Calculated properties

Calculations on Pd4Au3In2 (No. 12) with HSE06 (remark: doubtful: it includes the strain energy of another functional's geometry) yield an E_form of -0.49 eV atom⁻¹. Calculations on a (11-20)-oriented TiNbAl surface (No. 194) (film 9.2 angstroms in thickness) with WC (remark: doubtful: it includes the strain energy of another functional's geometry) yield a surface formation energy of 2.27 J/m². With MVS, we obtain for a (001) slab of PbF3 (t ≈ 9 Å, outermost F atoms replaced with Cl) a computed band gap of 2.87 eV. Calculations on Sb-site Pb (Pb_Sb) in Sr4SbTe3 (No. 221) (1/4 substitution) with r²SCAN+rVV10 yield a ΔE_sub of 1.13 eV. Calculations on a neutral Cs vacancy (V_Cs) (site 2 of 3) in ordered Cs1.5Rb0.5Te (No. 115) (24-atom supercell) with r²SCAN+D4 yield a total spin moment per cell of 1 μB and a maximum local spin moment of 0.159 μB. With HSE06, we obtain for a (1 0 0)-oriented ordered In0.8Ga0.2P0.4As0.6 surface (No. 5) (film 9.3 angstroms in thickness) a computed band gap of 1.42 eV. With RS-DDH, we obtain for Te-site Mo (Mo_Te) in InSiTe3 (No. 162) (1/18 substitution) a maximum local spin moment of 1.666 μB. Calculations on the (010) surface of Pd2In (Pnma) (6.3 Å film) with r2SCAN yield an average distance from each atom to its closest neighbor of 2.713 Å, a film thickness measured between the outermost atomic centers of 4.471 Å and a smallest interatomic separation of 2.680 Å. Calculations on a (1 1 0)-oriented ordered Ta0.5Nb0.5Mo surface (No. 123) (film 4.5 angstroms in thickness) with rMS-RPBEl (remark: doubtful: it includes the strain energy of another functional's geometry) yield a surface formation energy of 2.80 J/m². Calculations on Hf2Fe2Cu (No. 15) with r²SCAN+rVV10 yield an E_form of 0.10 eV atom⁻¹. Calculations on a (11-20)-oriented ordered Sr0.5Ca0.5AgAs surface (No. 164) (film 4.5 angstroms in thickness) with PET-OMAD-S (machine-learned potential) yield a surface formation energy of 0.77 J/m². Calculations on a (0 0 1)-oriented MnNi2 surface (No. 141) (film 16.2 angstroms in thickness) with r2SCAN (remark: doubtful: it includes the strain energy of another functional's geometry) yield a surface formation energy of 2.08 J/m². Calculations on FeCo5Pd2 (No. 156) with MACE-MPA-0 (machine-learned potential) yield a volume per atom of 12.4 Å³ per atom. With HISS+SOC, we obtain for a (010) slab of TlCdSb (t ≈ 10 Å, outermost Tl atoms replaced with Na) a computed band gap of 0.90 eV. Calculations on a (1 0 0)-oriented Ta3Ge2 surface (No. 127) (film 10.2 angstroms in thickness) with HSE06 yield a work function φ of 4.44 eV. With HSE06, we obtain for a (1 0 0)-oriented Ba2MgP2 surface (No. 36) (film 8.9 angstroms in thickness) a surface formation energy of 0.82 J/m². With rVV10, we obtain for In2SSe2 (C2/m) a modulus of rigidity (Hill average) of 12.62 GPa, a Hill-averaged Young's modulus of 30.88 GPa and a Poisson's ratio νH in the Hill approximation of 0.224. With r2SCAN, we obtain for Al-site Pb (Pb_Al) in cubic Laves phase LaAl2 (No. 227) (1/32 substitution) a N(E) within ~0.4 eV of EF of 0.511 states/eV per atom. With r2SCAN, we obtain for ordered CdS0.5Se0.5 (No. 141) a computed Eg^dir of 1.096 eV. Calculations on vanadium-site Ti (Ti_V) (site 1 of 2) in V3Mo5N8 (No. 187) (16.7% Ti doping) with r2SCAN yield an a-axis lattice constant of 2.828 Å, a unit-cell parameter c of 22.10 Å, an average distance from the dopant site to its 6 nearest neighbors of 2.137 Å and a volume change per atom of 0.948 %. Calculations on a neutral Ni vacancy (V_Ni) in Mo7Ni (No. 229) (Mo-rich case, periodic cell with 32 atoms) with HSE06 (remark: doubtful: it includes the strain energy of another functional's geometry) yield a ΔEf of 3.68 eV. Calculations on a two-dimensional (2D) nanosheet of Mo3Re2S10 (No. 8) (1-layer) with HSE06+D3(BJ) yield a conduction band minimum below the vacuum level of 4.21 eV. Calculations on a (1 1 0)-oriented Zr2Ta2Rh surface (No. 139) (film 7.0 angstroms in thickness) with vdW-DF-C09 (remark: doubtful: it includes the strain energy of another functional's geometry) yield a surface formation energy of 2.53 J/m². Calculations on a (11-20)-oriented Pt2NiGe4 surface (No. 166) (film 7.8 angstroms in thickness) with HSE06 yield a computed band gap of 0.00 eV.